DFT results

Crystal & Symmetry & Theory & Volume [Å³ per atom] \\
\hline
orthorhombic Lu5TiZn6 & Immm & GGA-PBEsol & 19.2 \\